Within PET-MAD-S 1.6 (machine-learned potential), W2Nb2GeSi7 in P4mm is found to have a lowest optical phonon at the zone centre (negative if imaginary) of 85.12 cm⁻¹.
Within PET-OMat-S (machine-learned potential), SrNi2Cu3 in P6/mmm is found to have a lowest optical phonon at the zone centre (negative if imaginary) of 95.42 cm⁻¹.
Ga2Al5P4As3 in R3m was studied in LDA, where its calculated smallest direct gap equals 1.230 eV.
Within HSE12s, HfCuAg in I4mm is found to have a density of states within about 0.2 eV of the Fermi level of 0.369 states/eV per atom and a mean Fermi velocity of 2.439 10⁵ m/s.